ABC-type thermal ALD of Rh on Rh(211) (A = [RhCl(PF3)2]2, B = O2, C = H2), doses: 10 Pa for 2 s then 100 Pa for 10 s then 100 Pa for 10 s, with 5 s purges by a mean-field microkinetic model on rev-vdW-DF2 (worse than guessing on published processes) (remark: this model missed its lab check; every site acts as a step edge in the model; saturation is unsure, as dense layers rebuild the surface; by-products leave only because the model's crowding weakens their binding; unlimited, CVD-like growth from an endless supply of gas) => net growth per cycle (GPC) of Rh at 400 °C 33 atoms/nm²